First-principles data

## Ag2 Ge1 Hg1 S2 Se2 in C2
a fit to the RPA's screening (on r2SCAN's bands) results
inverse range of the screening: 1.22 Å⁻¹

## HgZn3Te4 in Pmn21
a fit to the RPA's screening (on r2SCAN's bands) results
inverse range of the screening: 1.15 Å⁻¹